First-principles data

r2SCAN meta-GGA gives a Ga atom (bonded to 4 O; 3.73 Å from the defect) at interstitial H (charge -1; as a hydroxyl; nearest metals Ga at 2.4 Å, Ga at 2.5 Å, Zn at 2.5 Å, Zn at 3.2 Å and In at 3.4 Å) in InGaZnO₄ (amorphous, low density, 4.75 g/cm³) (remark: not checked against measurements; a learned potential made the glass; metals trap two of the electrons, and in HSE06 such forms are almost never as stable as charge +1; includes a lasting rearrangement of the glass; without the cell's charged background, about 0.2 eV higher per unit of positive charge; with the core hole its sign may differ) a Ga 1s BE shift (initial state only) vs. mean Ga BE of the defect-free film of -0.10 eV and an initial-state ΔBE(Ga 1s) vs. the same atom without the defect of 0.11 eV.